Relaxed structures from a DFT study of O on N's site next to a vacancy of N in Si3N4 (P63/m)

They can include metastable forms and reference structures, such as a clean host or a free molecule. Learned potentials proposed many of the starting structures, and made any amorphous part.

A periodic cell (N94OSi72, charge -3, net moment 1 μB), relaxed in HSE06:
167
Lattice="0 -13.173 0 11.4082 -6.5865 0 -3.8027 6.5865 11.6245" pbc="T T T"
Si 5.181 -15.672 0.724
N 8.616 -15.374 0.726
O 3.723 -14.984 0.718
Si 10.002 -14.339 0.731
Si 2.343 -14.216 0.719
N 5.241 -12.853 0.724
N 1.382 -11.161 0.718
N 8.974 -11.205 0.732
Si -0.218 -10.495 0.723
Si 7.38 -10.498 0.727
N -0.012 -8.779 0.729
N 7.614 -8.784 0.725
N 4.818 -8.741 0.729
Si 1.581 -8.088 0.731
Si 9.197 -8.112 0.721
Si 6.237 -7.724 0.726
N 1.379 -6.38 0.729
N 9.033 -6.387 0.723
Si 4.21 -4.593 0.728
N 0.995 -2.134 0.722
Si 5.193 -12.015 2.119
N 10.391 -17.595 2.176
Si 7.785 -15.878 2.177
N 6.178 -15.258 2.157
N 9.977 -13.381 2.18
N 2.293 -13.329 2.199
Si 9.82 -11.652 2.177
Si 2.215 -11.606 2.18
N 3.795 -10.943 2.218
N 6.589 -10.948 2.203
Si 4.014 -9.242 2.187
N 10.033 -8.565 2.181
N 2.419 -8.539 2.188
N 6.259 -6.823 2.206
Si 1.421 -5.413 2.182
Si 8.968 -5.436 2.18
Si 5.929 -5.074 2.166
N 2.812 -4.469 2.195
N 0 -4.394 2.177
N 7.605 -4.412 2.22
Si 0.219 -2.683 2.17
N 8.602 -15.338 3.624
Si 5.379 -14.695 3.567
Si 10.009 -14.328 3.629
N 5.22 -12.964 3.61
N 1.371 -11.167 3.634
N 8.985 -11.207 3.636
Si -0.222 -10.497 3.629
Si 7.401 -10.492 3.636
N -0.018 -8.782 3.635
N 4.82 -8.741 3.65
Si 1.576 -8.101 3.641
Si 9.207 -8.109 3.635
Si 6.243 -7.741 3.646
N 1.366 -6.391 3.648
N 9.037 -6.386 3.64
Si 3.6 -3.945 3.596
N 1.007 -2.174 3.632
N 3.785 -2.198 3.589
Si 2.414 -1.155 3.61
N 7.624 -8.785 3.673
N 5.179 -4.644 3.727
Si 5.187 -12.028 5.058
Si 2.213 -11.65 5.065
N 3.807 -10.979 5.083
N 6.59 -10.999 5.089
Si 4.009 -9.26 5.09
N 2.42 -8.556 5.097
N -1.422 -6.795 5.087
N 6.225 -6.804 5.115
Si 1.388 -5.431 5.086
Si 8.987 -5.431 5.088
Si -1.588 -5.069 5.083
Si 6.018 -5.077 5.12
N -0.002 -4.394 5.091
N 2.779 -4.408 5.093
N 7.611 -4.392 5.115
Si 0.215 -2.68 5.083
Si 7.797 -2.674 5.073
N -1.37 -1.975 5.094
N 6.22 -1.961 5.058
N 2.392 -0.206 5.068
N -1.022 2.178 5.084
N 8.615 -15.345 6.528
N 5.216 -12.969 6.524
N 1.375 -11.208 6.505
N 8.981 -11.205 6.534
Si -0.209 -10.503 6.542
Si 7.394 -10.503 6.539
N -0.005 -8.782 6.542
Si 9.198 -8.107 6.543
Si -1.387 -7.744 6.539
N 1.405 -6.378 6.548
N 9.021 -6.384 6.541
Si 3.595 -3.923 6.532
N 1.018 -2.172 6.535
N 3.807 -2.204 6.513
Si 5.395 -1.523 6.512
Si 2.431 -1.161 6.519
N 4.811 -8.758 6.55
N 7.607 -8.789 6.558
Si 1.587 -8.102 6.558
Si 6.223 -7.75 6.555
N 5.18 -4.627 6.574
Si 5.178 -12.021 7.98
N 3.806 -10.977 7.963
N 6.584 -11.001 7.987
Si 3.99 -9.259 8.004
N 2.413 -8.546 8.013
N -1.42 -6.79 7.988
N 6.191 -6.8 8.006
Si 1.388 -5.439 8.013
Si -1.588 -5.061 7.988
Si 6.018 -5.073 8.013
N 0.004 -4.391 7.981
N 2.787 -4.41 7.991
N 7.606 -4.396 7.996
Si 0.214 -2.673 7.993
Si 7.817 -2.681 7.984
N -1.378 -1.973 7.995
N 6.234 -1.973 7.97
N 2.423 -0.216 7.962
Si -2.413 1.157 8.001
Si 2.213 1.51 7.958
N -1.023 2.183 7.981
Si 7.384 -10.498 9.443
N -2.431 -4.58 9.422
Si 3.599 -3.907 9.442
N 1.02 -2.154 9.433
N 3.822 -2.199 9.402
Si -2.226 -1.516 9.448
Si 5.405 -1.523 9.43
Si 2.444 -1.154 9.431
N -2.432 0.195 9.438
N 5.232 0.2 9.429
N 1.375 1.943 9.352
N -2.797 4.414 9.434
N -0.02 -8.781 9.475
N 4.798 -8.753 9.454
N 7.588 -8.785 9.452
Si 1.574 -8.106 9.505
Si -1.392 -7.739 9.451
Si 6.207 -7.744 9.46
N 1.415 -6.375 9.462
N 5.183 -4.622 9.457
Si -0.204 2.645 9.48
Si 5.164 -12.024 10.89
N 3.801 -10.999 10.856
N 6.589 -11.01 10.894
Si 3.981 -9.292 10.9
N 2.373 -8.672 10.915
N 6.175 -6.796 10.908
N -1.511 -6.741 10.863
Si 6.018 -5.066 10.912
Si -1.588 -5.018 10.879
N -0.008 -4.356 10.851
N 2.786 -4.361 10.877
N 7.606 -4.394 10.905
Si 0.213 -2.656 10.895
Si 7.825 -2.683 10.898
N -1.383 -1.955 10.899
N 6.231 -1.978 10.887
N 2.456 -0.236 10.872
Si -2.38 1.175 10.902
Si 2.125 1.512 10.912
N -0.992 2.122 10.882
Si 1.391 -5.428 10.955

A periodic cell (N94OSi72, charge -2), relaxed in HSE06:
167
Lattice="0 -13.173 0 11.4082 -6.5865 0 -3.8027 6.5865 11.6245" pbc="T T T"
Si 11.169 -17.078 0.724
N 8.618 -15.37 0.728
Si 5.251 -15.068 0.724
Si 10.007 -14.334 0.732
Si 2.268 -14.186 0.719
N 5.219 -13.033 0.724
N 1.365 -11.16 0.717
N 9.01 -11.188 0.734
Si 7.403 -10.508 0.727
N -0.011 -8.778 0.729
N 4.822 -8.751 0.726
N 7.603 -8.787 0.726
Si 1.589 -8.104 0.728
Si 9.19 -8.109 0.726
Si 6.228 -7.719 0.726
N 1.424 -6.389 0.727
N 9.001 -6.381 0.727
Si 4.342 -4.27 0.729
N 0.957 -2.118 0.724
O 3.618 -1.848 0.718
Si 5.19 -12.07 2.13
N 2.927 -4.485 2.138
N 10.364 -17.586 2.181
Si 7.784 -15.855 2.182
N 6.237 -15.11 2.202
N 9.985 -13.379 2.181
N 2.275 -13.318 2.204
Si 2.203 -11.599 2.176
Si 9.855 -11.649 2.18
N 3.813 -10.979 2.174
N 6.592 -11.012 2.177
Si 4.023 -9.264 2.179
N 2.428 -8.565 2.182
N 10.024 -8.564 2.186
N 6.217 -6.808 2.206
Si 1.49 -5.404 2.158
Si 8.935 -5.424 2.181
Si 5.897 -5.057 2.227
N 0.046 -4.395 2.176
N 7.552 -4.394 2.185
Si 0.208 -2.678 2.176
N 8.623 -15.36 3.634
Si 5.393 -14.683 3.624
Si 10.016 -14.327 3.631
N 5.196 -12.961 3.632
N 1.371 -11.153 3.627
N 8.996 -11.202 3.627
Si -0.228 -10.485 3.629
Si 7.399 -10.512 3.623
N -0.007 -8.771 3.632
N 4.823 -8.762 3.641
Si 1.59 -8.095 3.629
Si 9.193 -8.107 3.636
Si 6.234 -7.746 3.644
N 1.414 -6.375 3.626
N 9.008 -6.38 3.639
Si 3.62 -3.926 3.596
N 1.016 -2.178 3.629
N 3.799 -2.184 3.593
Si 2.416 -1.15 3.611
N 7.61 -8.797 3.651
N 5.188 -4.625 3.767
Si 5.179 -12.016 5.073
Si 2.207 -11.648 5.057
N 3.799 -10.973 5.078
N 6.592 -11.005 5.082
Si 4.01 -9.258 5.087
N 2.428 -8.546 5.086
N -1.418 -6.793 5.086
N 6.221 -6.807 5.113
Si 1.394 -5.423 5.073
Si 8.992 -5.431 5.095
Si -1.587 -5.067 5.081
Si 6.03 -5.079 5.148
N 0 -4.391 5.084
N 2.781 -4.391 5.082
N 7.618 -4.392 5.121
Si 0.214 -2.678 5.08
Si 7.813 -2.676 5.086
N -1.372 -1.966 5.089
N 6.235 -1.959 5.087
N 2.389 -0.203 5.068
N -1.018 2.18 5.087
N 8.622 -15.345 6.541
N 5.213 -12.966 6.531
N 1.373 -11.206 6.497
N 8.981 -11.203 6.53
Si -0.209 -10.495 6.546
Si 7.396 -10.503 6.535
N 0.001 -8.775 6.541
N 4.822 -8.764 6.543
Si 1.592 -8.094 6.538
Si 9.201 -8.103 6.544
Si -1.383 -7.739 6.542
N 1.406 -6.37 6.534
N 9.026 -6.379 6.549
Si 3.596 -3.919 6.533
N 1.019 -2.174 6.532
N 3.81 -2.201 6.521
Si 5.398 -1.519 6.533
Si 2.43 -1.162 6.517
N 7.611 -8.789 6.553
Si 6.229 -7.751 6.556
N 5.181 -4.626 6.588
Si 2.223 1.507 7.933
Si 5.182 -12.02 7.985
N 3.811 -10.978 7.962
N 6.589 -11.003 7.987
Si 4.005 -9.262 7.995
N 2.429 -8.54 7.985
N -1.421 -6.784 7.991
N 6.195 -6.799 8.008
Si 1.379 -5.425 7.995
Si -1.594 -5.056 7.987
Si 6.02 -5.073 8.024
N -0.003 -4.384 7.981
N 2.789 -4.414 7.994
N 7.608 -4.395 8.004
Si 0.211 -2.67 7.988
Si 7.819 -2.68 7.994
N -1.374 -1.967 7.994
N 6.235 -1.965 7.989
N 2.416 -0.219 7.964
Si -2.406 1.162 8.009
N -1.024 2.2 7.996
N 1.382 1.964 9.315
Si 7.379 -10.489 9.444
N 4.819 -8.775 9.448
Si 1.589 -8.092 9.449
N 1.391 -6.371 9.438
N -2.43 -4.566 9.424
N 1.021 -2.175 9.435
N 3.808 -2.211 9.427
Si 5.39 -1.522 9.441
Si 2.433 -1.159 9.432
N 5.202 0.205 9.44
N -2.787 4.41 9.444
N -0.006 -8.766 9.473
N 7.599 -8.775 9.453
Si -1.39 -7.732 9.451
Si 6.214 -7.744 9.461
N 5.192 -4.617 9.471
Si 3.596 -3.926 9.455
Si -2.212 -1.511 9.451
N -2.384 0.209 9.454
Si -0.185 2.665 9.482
Si 5.13 -12.012 10.898
N 3.747 -10.98 10.898
N 6.562 -11.002 10.892
Si 3.979 -9.268 10.899
N 2.432 -8.523 10.871
N 6.183 -6.794 10.909
N -1.53 -6.73 10.859
Si 1.387 -5.483 10.942
Si 6.052 -5.064 10.914
Si -1.599 -5.011 10.88
N 0.01 -4.392 10.893
N 2.789 -4.424 10.903
N 7.651 -4.396 10.906
Si 0.221 -2.678 10.897
Si 7.814 -2.679 10.897
N -1.375 -1.981 10.898
N 6.221 -1.977 10.892
N 2.414 -0.222 10.871
Si -2.312 1.183 10.921
Si 2.092 1.528 10.853
N -0.878 2.106 10.939

A periodic cell (N94OSi72), relaxed in HSE06:
167
Lattice="0 -13.173 0 11.4082 -6.5865 0 -3.8027 6.5865 11.6245" pbc="T T T"
N 7.616 -8.75 0.63
N 8.608 -15.37 0.723
Si 5.416 -14.658 0.713
Si 10.003 -14.351 0.733
N 5.284 -12.918 0.686
N 1.368 -11.215 0.725
N 8.99 -11.21 0.687
Si -0.228 -10.53 0.717
Si 7.414 -10.472 0.674
N -0.04 -8.809 0.748
N 4.78 -8.74 0.721
Si 9.222 -8.105 0.713
Si 6.197 -7.736 0.706
N 1.416 -6.389 0.747
N 9.015 -6.391 0.729
N 5.18 -4.599 0.737
Si 3.601 -3.887 0.741
N 1.044 -2.186 0.738
N 3.822 -2.168 0.734
Si 2.431 -1.146 0.732
Si 1.54 -8.121 0.76
N 6.605 -10.966 2.144
N 10.386 -17.597 2.182
Si 7.807 -15.854 2.179
N 6.233 -15.128 2.173
N 2.402 -13.374 2.187
N 9.986 -13.381 2.173
Si 5.204 -11.992 2.154
Si 9.814 -11.654 2.165
Si 2.212 -11.649 2.179
N 3.805 -10.972 2.171
Si 3.997 -9.253 2.181
N 2.404 -8.565 2.199
N 10.034 -8.562 2.173
N 6.188 -6.795 2.17
Si 1.389 -5.425 2.194
Si 8.981 -5.435 2.178
Si 6.009 -5.068 2.185
N 0 -4.393 2.18
N 2.788 -4.392 2.195
N 7.6 -4.396 2.184
Si 0.216 -2.677 2.183
N 8.623 -15.352 3.628
Si 5.4 -14.678 3.625
Si 10.022 -14.326 3.631
N 5.222 -12.953 3.607
N 1.373 -11.204 3.634
N 8.982 -11.2 3.619
Si -0.212 -10.496 3.63
Si 7.397 -10.493 3.614
N -0.004 -8.777 3.639
N 4.812 -8.761 3.632
N 7.599 -8.776 3.602
Si 9.192 -8.105 3.619
Si 6.214 -7.741 3.625
N 9.012 -6.381 3.633
N 5.177 -4.617 3.645
N 1.015 -2.167 3.638
Si 2.422 -1.149 3.642
Si 1.586 -8.095 3.653
N 1.425 -6.364 3.657
Si 3.599 -3.898 3.653
N 3.809 -2.182 3.657
Si 5.181 -12.018 5.071
Si 2.207 -11.654 5.089
N 3.798 -10.981 5.079
N 6.586 -11.006 5.065
Si 4.002 -9.265 5.084
N 2.428 -8.541 5.099
N -1.405 -6.785 5.08
N 6.181 -6.797 5.086
Si 1.404 -5.404 5.111
Si 8.99 -5.431 5.087
Si -1.589 -5.06 5.078
Si 6.01 -5.07 5.099
N 0.004 -4.384 5.09
N 2.803 -4.373 5.12
N 7.603 -4.396 5.091
Si 0.198 -2.665 5.087
Si 7.821 -2.68 5.081
N -1.399 -1.984 5.072
N 6.234 -1.97 5.077
N 2.392 -0.208 5.1
N -1.018 2.184 5.089
N 8.65 -15.36 6.525
N 5.216 -12.974 6.52
N 1.378 -11.186 6.537
N 8.974 -11.214 6.533
Si -0.202 -10.475 6.537
Si 7.378 -10.53 6.535
N 0.018 -8.755 6.541
N 4.805 -8.783 6.54
N 7.565 -8.809 6.508
Si 9.145 -8.123 6.511
Si 6.2 -7.765 6.528
Si -1.372 -7.733 6.534
N 9.019 -6.392 6.533
N 0.978 -2.151 6.548
Si 5.421 -1.516 6.54
Si 1.612 -8.071 6.559
N 1.482 -6.331 6.579
N 5.187 -4.625 6.577
Si 3.612 -3.883 6.592
N 3.816 -2.162 6.634
Si 2.396 -1.149 6.562
Si 5.164 -12.083 8.004
N 6.574 -11.053 7.995
N 3.8 -11.01 7.999
Si 4.008 -9.292 7.993
N 2.438 -8.556 8.001
N -1.41 -6.792 7.99
N 6.195 -6.827 7.986
Si 1.442 -5.346 8.025
Si -1.589 -5.07 7.988
Si 6.074 -5.11 7.989
N -0.001 -4.381 7.993
N 7.645 -4.413 7.985
Si 0.11 -2.659 7.974
Si 7.859 -2.697 7.982
N -1.483 -2.019 7.957
N 6.28 -1.999 7.965
N 2.324 -0.201 8.003
Si -2.383 1.135 7.993
Si 2.195 1.524 7.997
N -1.002 2.185 7.993
N 2.787 -4.217 8.063
Si 7.383 -10.533 9.439
N 0.018 -8.758 9.448
N 4.814 -8.792 9.444
N 7.575 -8.815 9.442
Si 1.61 -8.074 9.447
Si 6.209 -7.775 9.443
Si -1.371 -7.736 9.445
N 1.465 -6.341 9.445
O 5.379 -4.752 9.444
N -2.43 -4.629 9.442
Si 3.356 -3.17 9.445
N 0.692 -2.018 9.446
Si 5.386 -1.722 9.439
Si -2.245 -1.549 9.447
Si 2.184 -1.167 9.447
N 5.141 0.066 9.438
N 1.373 1.99 9.448
Si -0.203 2.699 9.45
N -2.752 4.386 9.444
N -2.364 0.185 9.451
N 2.788 -4.219 10.827
N 6.573 -11.053 10.882
N 3.8 -11.01 10.889
Si 4.008 -9.292 10.895
N 2.437 -8.556 10.893
N -1.409 -6.793 10.9
N 6.196 -6.826 10.9
Si 1.442 -5.347 10.864
Si -1.589 -5.07 10.896
Si 6.074 -5.11 10.9
N -0.001 -4.382 10.894
N 7.646 -4.413 10.909
Si 0.11 -2.659 10.919
N -1.483 -2.018 10.938
N 6.279 -2 10.914
N 2.322 -0.2 10.891
Si -2.383 1.135 10.908
Si 5.163 1.089 10.873
Si 2.195 1.524 10.9
N -1.002 2.186 10.908
Si -3.549 3.89 10.906

A periodic cell (N94OSi72, charge +2), relaxed in HSE06:
167
Lattice="0 -13.173 0 11.4082 -6.5865 0 -3.8027 6.5865 11.6245" pbc="T T T"
N 8.628 -15.36 0.724
Si 5.39 -14.702 0.74
Si 10.029 -14.314 0.727
N 5.192 -12.984 0.733
N 1.38 -11.192 0.727
N 9.048 -10.928 0.727
Si 7.245 -10.553 0.731
Si -0.186 -10.467 0.731
Si 9.227 -9.008 0.731
N 7.554 -8.853 0.728
N 0.001 -8.755 0.722
N 4.831 -8.765 0.722
Si 1.604 -8.101 0.72
Si 6.226 -7.743 0.735
N 1.417 -6.381 0.717
N 5.188 -4.615 0.721
Si 3.587 -3.909 0.722
N 1.055 -2.183 0.727
N 3.81 -2.202 0.723
Si 2.444 -1.143 0.728
Si 8.991 -5.391 2.069
N 7.593 -4.378 2.127
N 10.403 -17.579 2.156
Si 7.807 -15.834 2.188
N 6.229 -15.136 2.191
N 2.408 -13.373 2.182
N 9.948 -13.347 2.16
Si 5.143 -12.056 2.206
Si 2.209 -11.648 2.183
Si 9.853 -11.626 2.225
N 6.579 -11.072 2.204
N 3.801 -10.977 2.184
Si 4.012 -9.262 2.182
N 2.431 -8.554 2.173
N 10.052 -8.631 2.166
N 6.237 -6.793 2.172
Si 1.405 -5.445 2.175
Si 6.012 -5.07 2.184
N 0.03 -4.393 2.175
N 2.796 -4.417 2.173
Si 0.278 -2.681 2.193
N 9.024 -6.38 3.528
N 8.621 -15.346 3.63
Si 10.016 -14.315 3.632
N 1.375 -11.197 3.633
N 8.985 -11.193 3.643
Si -0.209 -10.494 3.628
N -0.011 -8.772 3.608
N 4.828 -8.764 3.628
N 7.607 -8.798 3.605
Si 1.589 -8.107 3.627
Si 9.195 -8.108 3.594
Si 6.232 -7.749 3.635
N 1.404 -6.382 3.628
N 5.178 -4.627 3.626
Si 3.593 -3.916 3.634
N 1.034 -2.162 3.641
N 3.807 -2.204 3.635
Si 2.441 -1.146 3.64
Si 5.393 -14.701 3.658
N 5.188 -12.981 3.667
Si 7.388 -10.514 3.653
Si 8.989 -5.44 5.029
N 7.609 -4.396 5.048
Si 5.174 -12.025 5.122
Si 2.212 -11.651 5.088
N 3.802 -10.975 5.105
N 6.585 -11.01 5.101
Si 4.013 -9.26 5.085
N 2.426 -8.558 5.078
N -1.413 -6.786 5.083
N 6.206 -6.798 5.082
Si 1.378 -5.431 5.084
Si -1.589 -5.061 5.103
Si 6.018 -5.072 5.08
N -0.001 -4.383 5.083
N 2.784 -4.415 5.082
Si 0.207 -2.664 5.086
Si 7.816 -2.677 5.09
N -1.379 -1.953 5.058
N 6.231 -1.971 5.109
N 2.403 -0.202 5.092
N -1.018 2.168 5.068
N 8.623 -15.348 6.541
N 1.377 -11.205 6.543
N 8.978 -11.199 6.549
Si -0.213 -10.504 6.528
N -0.003 -8.787 6.529
N 4.822 -8.767 6.542
N 7.603 -8.787 6.541
Si 1.589 -8.109 6.53
Si 9.195 -8.104 6.52
Si -1.381 -7.741 6.537
Si 6.226 -7.745 6.539
N 1.402 -6.383 6.534
N 9.005 -6.379 6.5
N 5.18 -4.616 6.529
Si 3.591 -3.915 6.534
N 1.015 -2.167 6.539
Si 2.425 -1.157 6.54
N 5.206 -12.965 6.589
Si 7.391 -10.503 6.553
N 3.803 -2.2 6.555
Si 5.393 -1.518 6.566
N 6.583 -11 8.015
Si 4.011 -9.267 7.986
N 2.429 -8.565 7.986
N -1.402 -6.787 7.989
N 6.186 -6.79 7.994
Si 1.372 -5.437 7.987
Si -1.592 -5.061 7.998
Si 6.016 -5.062 7.975
N 0.001 -4.385 8.002
N 2.784 -4.422 7.99
N 7.605 -4.384 7.984
Si 0.21 -2.667 7.99
Si 7.814 -2.665 7.993
N -1.379 -1.967 7.981
N 6.23 -1.947 8.03
N 2.409 -0.209 8
Si -2.425 1.153 7.963
Si 2.217 1.512 7.986
N -1.013 2.163 7.984
Si 5.189 -12.024 8.054
N 3.806 -10.983 8.056
N 0.003 -8.791 9.442
Si 1.587 -8.119 9.431
Si -1.364 -7.73 9.439
Si 6.22 -7.727 9.446
N 1.393 -6.401 9.437
N 5.184 -4.603 9.436
Si 3.586 -3.927 9.435
Si -2.212 -1.519 9.433
Si 2.436 -1.16 9.443
N -2.403 0.205 9.426
N 1.389 1.971 9.45
Si -0.216 2.673 9.433
N -2.767 4.421 9.439
Si 7.393 -10.491 9.452
N 4.822 -8.776 9.454
N 7.594 -8.772 9.464
N -2.436 -4.613 9.454
N 1.025 -2.164 9.451
N 3.805 -2.209 9.483
Si 5.391 -1.522 9.491
N 5.209 0.216 9.56
O 3.786 -10.957 10.91
N 6.576 -10.98 10.924
Si 4.016 -9.191 10.9
N 2.424 -8.581 10.9
N -1.395 -6.786 10.898
N 6.144 -6.76 10.913
Si 1.34 -5.468 10.891
Si -1.593 -5.061 10.899
Si 6.05 -5.038 10.855
N 2.777 -4.485 10.883
N -0.002 -4.389 10.899
N 7.634 -4.392 10.896
Si 0.208 -2.675 10.893
N -1.373 -1.967 10.889
N 6.25 -2.038 10.919
N 2.467 -0.189 10.912
Si -2.4 1.14 10.883
Si 2.157 1.501 10.898
N -1.006 2.166 10.89
Si -3.524 3.906 10.887
Si 5.244 1.119 11.066

A periodic cell (N94OSi72, charge +1, net moment 1 μB), relaxed in HSE06:
167
Lattice="0 -13.173 0 11.4082 -6.5865 0 -3.8027 6.5865 11.6245" pbc="T T T"
N 8.622 -15.373 0.718
Si 5.397 -14.701 0.733
Si 10.016 -14.325 0.724
N 5.191 -12.98 0.723
N 1.364 -11.194 0.726
N 9.051 -10.915 0.725
Si -0.23 -10.498 0.734
Si 7.259 -10.538 0.724
Si 9.225 -8.929 0.729
N -0.015 -8.772 0.722
N 4.83 -8.762 0.722
N 7.548 -8.837 0.721
Si 1.586 -8.116 0.726
Si 6.223 -7.725 0.73
N 1.415 -6.389 0.727
N 5.194 -4.607 0.724
Si 3.598 -3.906 0.728
N 1.047 -2.179 0.727
N 3.809 -2.196 0.726
Si 2.44 -1.141 0.728
Si 8.998 -5.511 2.125
N 10.385 -17.579 2.183
Si 7.819 -15.872 2.185
N 6.239 -15.144 2.179
N 2.402 -13.37 2.182
N 9.945 -13.345 2.155
Si 5.143 -12.047 2.187
Si 2.196 -11.643 2.182
Si 9.851 -11.621 2.214
N 6.58 -11.062 2.191
N 3.795 -10.974 2.176
Si 4.01 -9.259 2.18
N 2.425 -8.558 2.178
N 10.051 -8.626 2.185
N 6.21 -6.792 2.176
Si 1.408 -5.445 2.179
Si 6.029 -5.064 2.186
N 0.032 -4.393 2.176
N 2.799 -4.415 2.177
N 7.609 -4.404 2.159
Si 0.271 -2.679 2.197
N 8.623 -15.345 3.628
Si 5.401 -14.702 3.637
Si 10.013 -14.314 3.627
N 5.194 -12.979 3.638
N 1.37 -11.191 3.637
N 8.986 -11.191 3.636
Si -0.225 -10.491 3.63
Si 7.392 -10.505 3.639
N -0.011 -8.764 3.619
N 4.827 -8.764 3.627
N 7.608 -8.792 3.603
Si 1.587 -8.109 3.632
Si 9.197 -8.094 3.626
Si 6.232 -7.743 3.633
N 1.412 -6.382 3.631
N 5.183 -4.62 3.63
Si 3.6 -3.913 3.635
N 1.035 -2.164 3.646
N 3.809 -2.198 3.631
Si 2.44 -1.143 3.64
N 9.037 -6.387 3.674
Si 5.18 -12.02 5.085
Si 2.21 -11.645 5.086
N 3.804 -10.974 5.088
N 6.587 -10.999 5.084
Si 4.015 -9.259 5.082
N 2.429 -8.556 5.082
N -1.414 -6.782 5.08
N 6.197 -6.794 5.084
Si 1.384 -5.429 5.083
Si 8.998 -5.43 5.096
Si -1.587 -5.057 5.097
Si 6.023 -5.066 5.083
N 0.005 -4.386 5.082
N 2.787 -4.41 5.083
N 7.611 -4.391 5.086
Si 0.21 -2.669 5.093
Si 7.821 -2.677 5.085
N -1.377 -1.977 5.084
N 6.235 -1.973 5.089
N 2.399 -0.198 5.091
N -1.018 2.192 5.094
N 8.627 -15.343 6.537
N 5.216 -12.965 6.532
N 1.379 -11.198 6.544
N 8.98 -11.195 6.541
Si -0.208 -10.491 6.541
Si 7.395 -10.489 6.538
N 0.003 -8.775 6.541
N 4.823 -8.762 6.538
N 7.607 -8.775 6.534
Si 1.594 -8.104 6.533
Si 9.201 -8.1 6.537
Si -1.379 -7.735 6.535
Si 6.225 -7.739 6.538
N 1.409 -6.379 6.534
N 5.18 -4.615 6.533
Si 3.595 -3.911 6.535
N 1.019 -2.169 6.544
N 3.804 -2.194 6.546
Si 5.398 -1.517 6.541
Si 2.425 -1.153 6.54
N 9.021 -6.376 6.555
Si 5.2 -12.017 7.987
N 3.809 -10.981 8.02
N 6.585 -10.979 7.987
Si 4.014 -9.267 7.984
N 2.433 -8.558 7.988
N -1.404 -6.781 7.987
N 6.183 -6.787 7.996
Si 1.373 -5.432 7.984
Si -1.596 -5.056 7.995
Si 6.019 -5.059 7.979
N -0.001 -4.384 7.997
N 2.784 -4.417 7.988
N 7.611 -4.388 8.001
Si 0.21 -2.668 7.996
Si 7.818 -2.671 7.985
N -1.379 -1.972 7.996
N 6.229 -1.979 7.996
N 2.399 -0.205 7.996
Si -2.415 1.156 7.999
Si 2.22 1.518 7.986
N -1.011 2.176 7.998
N 0.003 -8.782 9.448
Si 1.591 -8.112 9.433
Si -1.366 -7.726 9.438
Si 6.213 -7.728 9.449
N 1.392 -6.393 9.433
N -2.44 -4.609 9.446
N 5.183 -4.601 9.438
Si 3.586 -3.921 9.434
Si -2.218 -1.525 9.445
Si 5.392 -1.52 9.448
Si 2.431 -1.153 9.444
N 5.241 0.2 9.412
N 1.388 1.979 9.446
Si -0.209 2.68 9.443
N -2.769 4.423 9.434
Si 7.377 -10.496 9.45
N 4.819 -8.776 9.45
N 7.589 -8.771 9.462
N 1.024 -2.167 9.453
N 3.801 -2.206 9.473
N -2.394 0.202 9.451
N 6.565 -11.009 10.903
O 3.749 -10.935 10.873
Si 4.01 -9.226 10.894
N 2.427 -8.564 10.895
N -1.402 -6.783 10.897
N 6.139 -6.758 10.915
Si 1.339 -5.461 10.886
Si -1.606 -5.057 10.899
Si 6.047 -5.032 10.861
N 2.776 -4.477 10.881
N -0.008 -4.388 10.897
N 7.637 -4.392 10.902
Si 0.205 -2.673 10.896
N -1.38 -1.974 10.898
N 6.248 -2.036 10.894
N 2.433 -0.183 10.902
Si -2.396 1.14 10.901
Si 2.178 1.52 10.896
N -1.004 2.171 10.9
Si -3.53 3.908 10.883
Si 5.287 0.959 11.014
